We ran DFT (r2SCAN) on Bi2 I1 Nd1 O4 (space group P4/mmm) (remark: 4f moments left out) and found that its magnetic moment is 0.0 μB per atom. When Ca5 Ga1 Zn4 (space group P4/mmm) is calculated with DFT (r2SCAN), the magnetic moment is 0.0 μB per atom. When Na2 Pd1 Se2 (space group Cmcm) is calculated with DFT (r2SCAN), the magnetic moment is 0.0 μB per atom. We ran r2SCAN+rVV10 on Ge3 Ru2 (space group Pbcn) and found that its magnetic moment is 0.0 μB per atom. We ran DFT (r2SCAN) on calcium tantalum oxynitride (space group Cmc2_1) and found that its magnetic moment is 0.0 μB per atom. We ran DFT (r2SCAN) on Hg2 Li1 Mg1 (space group P4/mmm) and found that its magnetic moment is 0.0 μB per atom. When Cs1 Rb1 Se1 (space group P4/nmm) is calculated with r2SCAN+rVV10, the magnetic moment is 0.0 μB per atom. We ran DFT-PBEsol on PtAsS (space group P213) and found that its magnetic moment is 0.0 μB per atom. We ran hybrid DFT (HSE06) on ordered Ga0.5Al0.5P (space group P-4m2) and found that its magnetic moment is 0.0 μB per atom. When CsRuHgAs (space group Pmmn) is calculated with DFT (r2SCAN), the magnetic moment is 0.0 μB per atom. When Mg1 N2 Ti2 (space group P-3m1) is calculated with DFT (r2SCAN) (remark: the magnetic order is undecided), the magnetic moment is 0.2 μB per atom. When Hg1 Pb1 Pd1 (space group F-43m) is calculated with DFT (r2SCAN), the magnetic moment is 0.0 μB per atom.